compound  system  theory  remark  Co 2p3/2 core-level shift with respect to the substrate line [eV]
bare Co(0001)  surface Co atom (bonded to H and 9 Co, and to S of the adsorbate; 0.2 Å above the adsorbate-free surface's top heavy atom; one of 2 alike) beside reacted H2S (split into S (on Co) and 2 × H (on Co)), coverage 1.19 per nm²  PBEsol ΔSCF on r2SCAN+rVV10 geometries  other products may be lower; about the mean of a spin-split line  -0.11
bare CoSi2(111), ending in a Si-Co-Si trilayer  surface Co atom (bonded to 7 Si, and to Zn of the adsorbate; 0.6 Å below the adsorbate-free surface's top heavy atom) beside reacted ZnMe2 (split into CH3Zn (on Co) and CH3 (on Si)), coverage 0.91 per nm²  RPBE ΔSCF on r2SCAN+rVV10 geometries  its lab check passed, but had no case like this; other products may be lower  -0.15